Simulation summary

Calculations on S_O near the amorphous HfO₂/WS₂ monolayer heterointerface (1.3 Å into the amorphous HfO2 from interface 1, at a site bonded to 3 Hf) with HISS (remark: one site in one model; a metastable level in HSE06; the same calculation in HSE06 missed its lab check) yield a transition level above valence band of monolayer WS2 (+1/0) of 0.29 eV.